First-principles data

Task: estimate the optB86b-vdW on r2SCAN geometries result for Ga dissolved in tungsten hemicarbide in No. 162 (rich limits set by the pure elements or spontaneous vacancies, ignoring other compounds) (remark: the same calculation in r2SCAN missed its lab check).
Answer: Q (V_W mechanism, equilibrium, W-rich, from the most stable site) 4.07 eV and Q (V_W mechanism, equilibrium, C-rich, from the most stable site) 3.99 eV

Task: estimate the r2SCAN meta-GGA result for Y dissolved in tungsten silicide in No. 139 (rich limits set by the pure elements or spontaneous vacancies, ignoring other compounds) (remark: this method missed its lab check; may not be converged with the cell's size; this route is in doubt).
Answer: Q (V_W mechanism, equilibrium, W-rich, from the most stable site) 9.06 eV and Q (V_W mechanism, equilibrium, Si-rich, from the most stable site) 8.13 eV

Q: What does PBEsol on r2SCAN geometries give for K dissolved in tungsten monocarbide in No. 187 (rich limits set by the pure elements or spontaneous vacancies, ignoring other compounds) (remark: the same calculation in r2SCAN missed its lab check; may not be converged with the cell's size; this route is in doubt)?
A: The Q (V_W mechanism, equilibrium, W-rich, from the most stable site) is 8.78 eV and the Q (V_W mechanism, equilibrium, C-rich, from the most stable site) is 8.29 eV.